{"compound": "ZrTiSe2Te2", "system": "2D form", "method": "rSCAN", "average DOS within approximately ±0.4 eV of the Fermi level [states/eV per atom]": 0.267}
{"compound": "Ga6N5As", "space_group": "P3m1", "method": "DFT (LDA)", "remark": "doubtful: the average over energy may be far from the value at the Fermi level itself, and can even change the other way", "average DOS within approximately ±0.4 eV of the Fermi level [states/eV per atom]": 0.126}
{"compound": "In5AlN4As2", "space_group": "Cm", "method": "DFT (LDA)", "average DOS within approximately ±0.4 eV of the Fermi level [states/eV per atom]": 0.091}
{"compound": "HfZrCO", "space_group": "R3m", "system": "substitutional N impurity at the O site, 1 in 7", "method": "DFT (PBEsol)", "average DOS within approximately ±0.4 eV of the Fermi level [states/eV per atom]": 0.282}
{"compound": "WMoRu6", "space_group": "P-6m2", "method": "RPBE", "average DOS within approximately ±0.4 eV of the Fermi level [states/eV per atom]": 0.981}
{"compound": "CsCl-type CaTl", "space_group": "Pm-3m", "system": "Hf substituting for Ca, 3.12% Hf", "method": "DFT (r2SCAN)", "average DOS within approximately ±0.4 eV of the Fermi level [states/eV per atom]": 0.479}
{"compound": "Sn2CGe", "space_group": "Pmn21", "system": "substitutional B impurity at the C site, 1 in 8", "method": "DFT (PBE)", "average DOS within approximately ±0.4 eV of the Fermi level [states/eV per atom]": 0.077}
{"compound": "TiVCN", "space_group": "P4/mmm", "method": "DFT (PBEsol)", "average DOS within approximately ±0.4 eV of the Fermi level [states/eV per atom]": 0.502}
{"compound": "PdNiSi", "space_group": "P-62m", "system": "substitutional Ge impurity at the Si site (next to 3 Ni and 6 Pd), 16.7% Ge", "method": "DFT (LDA)", "average DOS within approximately ±0.4 eV of the Fermi level [states/eV per atom]": 0.283}
{"compound": "L10 PdHg", "system": "substitutional Ga impurity at the Hg site, 1 in 16", "method": "SCAN", "average DOS within approximately ±0.4 eV of the Fermi level [states/eV per atom]": 0.300}
{"compound": "Mn2PtNi9", "space_group": "Cmmm", "method": "DFT (PBEsol)", "average DOS within approximately ±0.4 eV of the Fermi level [states/eV per atom]": 1.273, "spin polarization near the Fermi level [%]": -16.46, "highest spin magnetic moment among all atomic sites [μ_B]": 3.148}
{"compound": "Ti4GeSi7", "space_group": "C2", "system": "Al substituting for Si (site 5 of 5), 7.14% Al", "method": "DFT (PBE)", "average DOS within approximately ±0.4 eV of the Fermi level [states/eV per atom]": 0.406}
{"compound": "rhombohedral antimony", "space_group": "R-3m", "system": "substitutional Si impurity, 1 in 32", "method": "rev-vdW-DF2", "average DOS within approximately ±0.4 eV of the Fermi level [states/eV per atom]": 0.205}
{"compound": "RuNiAl2", "space_group": "Fm-3m", "system": "substitutional Mn impurity at the Ni site, 1 in 8", "method": "rev-vdW-DF2", "average DOS within approximately ±0.4 eV of the Fermi level [states/eV per atom]": 0.427}
{"compound": "ScNbAl2Sb2", "space_group": "Pm", "method": "DFT (r2SCAN)", "average DOS within approximately ±0.4 eV of the Fermi level [states/eV per atom]": 0.345}
{"compound": "LiHg3", "space_group": "P63/mmc", "system": "neutral interstitial B atom, under +1.2% of biaxial strain in the (0001) plane, 24-atom cell", "method": "DFT (PBEsol)", "average DOS within approximately ±0.4 eV of the Fermi level [states/eV per atom]": 0.298}